Calculated properties

We ran r²SCAN on Al3Lu in contact with SiO2 (remark: a learned potential made the glass) and found that its WF_eff is 3.738 eV and its Φm,vac (separated metal slab) is 3.469 eV. When crystalline Mo3Pt in contact with HfO2, with 7 O/nm² at the interface is calculated with r²SCAN (remark: a learned potential made the glass; this method failed its lab check), the WF_eff is 4.853 eV. We ran r²SCAN on largely disordered BaTa on amorphous Al2O3 with 2 O/nm² between them (remark: a learned potential made the glass; this method failed its lab check) and found that its WF_eff is 3.165 eV. We ran r²SCAN on Tl3Lu in contact with HfSiO4 (remark: a learned potential made the glass; this method failed a lab check: effective work function on HfO₂) and found that its WF_eff is 3.803 eV. We ran r²SCAN on crystalline Ti3YC4 in contact with Al2O3, with 7 O/nm² at the interface (remark: a learned potential made the glass; this method failed its lab check) and found that its WF_eff is 4.195 eV. We ran r²SCAN on crystalline NbAlN2 in contact with Al2O3, with 7 O/nm² at the interface (remark: a learned potential made the glass; this method failed its lab check) and found that its WF_eff is 5.037 eV. When Rh3Zn on amorphous ZrO2 is calculated with r²SCAN (remark: a learned potential made the glass; this method failed a lab check: effective work function on HfO₂), the WF_eff is 4.514 eV. When crystalline Rh3Hf in contact with ZrO2, with 2 O/nm² at the interface is calculated with r²SCAN (remark: a learned potential made the glass; this method failed its lab check), the WF_eff is 4.334 eV.